Computed values

At the N12 level, CdCN₂ (No. 166) shows a lowest Γ-point phonon frequency excluding acoustic modes (imaginary reported as negative) of 182.2 1/cm.
At the SCAN level, TiSiO₄ (No. 216) shows a CBM effective mass of 3.70 m_e.
At the PET-OMAD-S (machine-learned potential) level, BaPdCuGa (No. 160) shows a lowest Γ-point phonon frequency excluding acoustic modes (imaginary reported as negative) of 48.06 1/cm.
At the PET-OMAD-S (machine-learned potential) level, chalcopyrite AgTlSe₂ (remark: without LO-TO splitting) shows a maximum zone-center phonon frequency (no LO-TO splitting) of 176 1/cm.
At the PBEsol level, CsAg2RhF6 (R-3) (+1.6% uniaxial strain along [11-20]) shows a static ε_r of 7.
At the GFN1-xTB (tight binding) level, zincblende AlP (No. 216) (uniaxial strain ε = +3.6% along [111]) shows a total energy per atom referenced to zero strain of 9.923 meV per atom and a uniaxial stress σ (positive in tension) of 4.077 GPa.
According to MACE-MPA-0 (machine-learned potential), MgCd4S2Te3 (R3m) has a C44 of 11.56 GPa, a ν_VRH of 0.343, a longitudinal acoustic velocity (polycrystalline average) of 3.472 km s⁻¹, a v_t (polycrystal) of 1.696 km s⁻¹ and a Debye temperature from elastic constants of 178.6 K.
At the LDA level, CrFe₂Pd₂ (No. 139) (at a pressure of 3 GPa) (remark: doubtful) shows a calculated band-gap energy of 0.0 eV.
According to HSE06, Zn₄SSe₂Te (No. 160) (remark: doubtful: it includes the strain energy of another functional's geometry) has an enthalpy of formation of -0.5 eV atom⁻¹.
At the MACE-MPA-0 (machine-learned potential) level, BAl₄Sb₅ (No. 82) shows a mean atomic volume of 27 Å³/atom.
According to DD-RSH-CAM, MgGa₂Se₃Te (No. 1) (uniaxial strain ε = +1.5% along [010]) has a calculated lowest direct bandgap of 2.912 eV.
According to r2SCAN, Ti₂Pt₂SnSi (No. 115) has a density of 9.570 g cm⁻³, an average nearest-neighbor distance of 2.592 Å, a mean Sn–neighbor distance (4 nearest neighbors) of 2.678 Å and a mean Si–neighbor distance (4 nearest neighbors) of 2.550 Å.